First-principles data

alpha-quartz GeO2 [P3121], F on O's site next to a vacancy of O, in its lowest form at each charge
functional: DD-r2SCAN
remark: its two charges lie on unlike sites or axes; not checked against measurements
transition level ε(+/-) measured from the VBM: 5.46 eV
shift per unit pressure of the (+1/-1) defect level measured from the valence band edge, E_T − E_V: -16 meV/GPa
∂(E_CBM − ε(+1/-1))/∂P: 63 meV/GPa